DFT results

When fcc In is calculated with r2SCAN+D3(BJ), the DOS within ~0.2 eV of EF is 0.410 states/eV per atom, the avg. Fermi velocity vF is 15.83 10⁵ m/s and the ΔE relative to I4/mmm is 2.49 meV/atom. When Mn3N (space group #182) is calculated with HLE17, the DOS within ~0.2 eV of EF is 0.665 states/eV per atom, the spin polarisation of the electronic states near the Fermi level is -61.47 % and the largest single-site spin moment (m_max) is 3.449 μB. We ran DFT (LDA) on InAlTe3 (space group #221) (remark: doubtful) and found that its DOS within ~0.2 eV of EF is 0.570 states/eV per atom. We ran DFT-HSE06 on epsilon-Mn4N and found that its DOS within ~0.2 eV of EF is 0.519 states/eV per atom, its spin polarisation of the electronic states near the Fermi level is -80.92 %, its VRH shear modulus G is 35.46 GPa, its E_Hill is 96.52 GPa, its second-order elastic constant C11 is 146.9 GPa and its second-order elastic constant C12 is 100.2 GPa.